First-principles data

| Crystal | Space group | Functional | Result |
|---|---|---|---|
| Zr3CP | Cmcm | r2SCAN | density of states N(E) averaged over approximately EF ± 0.4 eV 0.415 states/eV per atom |
| tetragonal ordered PbS0.25Se0.75 | P4/mmm | r2SCAN | V/N 28.8 Å3/atom |